Simulation summary

1. Sc3SnO (space group Pm-3m): WC density of states within about 0.4 eV of the Fermi energy 0.950 states/eV per atom
2. L10 NiFe, (110)-plane biaxial strain: +1%: PBEsol+DMFT largest long-lived d-shell local moment in the paramagnetic state 2.240 μB, largest equal-time local magnetic moment of any d shell 2.590 μB
3. Ba4AsTe2I (space group I4/mmm), constrained to the Ba4SbTe2I lattice: PBE0+SOC theoretical energy gap 2.0 eV
4. TiPtHg (space group P4/nmm): GGA-PBEsol density of states within about 0.2 eV of the Fermi energy 0.927 states/eV per atom
5. Sc3As2S (space group Immm), at 5 GPa: r²SCAN density of states within about 0.2 eV of the Fermi energy 0.275 states/eV per atom
6. Cu2GaAlSe4 (space group I-4): LDA heat of formation -0.5 eV per atom
7. double perovskite LiLa2NbO6: r²SCAN (remark: without LO-TO splitting) ω_max(Γ) 717 cm-1
8. TiV5Sb2 (space group P-4m2): r2SCAN+SOC density of states within about 0.2 eV of the Fermi energy 0.977 states/eV per atom